Simulation summary

compound & space group & system & functional & remark & result \\
\hline
InGaZnO4 (indium gallium zinc oxide) & P2/m, #10 & (F_i + F_O) complex, Ga and Zn ordered in rows, charge +1, spin 1/2, on the O site with 2 Ga and 2 Zn at a mean 1.99 Å, about C1 symmetry, nucleus: In with 6 O at 2.16 to 2.23 Å, 5.15 Å from the atom with the most spin & HSE & - & quadrupole coupling eQVzz/h of ¹¹⁵In 188 MHz; field-gradient asymmetry η 0.52; net spin on the atom (in its Voronoi cell) -0.001 electrons; net p spin on the atom (in its PAW sphere) -0.001 electrons \\
bixbyite diindium trioxide & Ia-3, #206 & (V_In + F_O) complex, charge -1, spin 1/2, on the In site with 6 O at a mean 2.19 Å, about C1 symmetry, nucleus: In with 6 O at 2.13 to 2.26 Å, 4.76 Å from the atom with the most spin & HSE & this charge is never the stable one & quadrupole coupling eQVzz/h of ¹¹⁵In -90.1 MHz; field-gradient asymmetry η 0.71; net spin on the atom (in its Voronoi cell) 0.001 electrons; net s spin on the atom (in its PAW sphere) -0.001 electrons; net d spin on the atom (in its PAW sphere) 0.001 electrons \\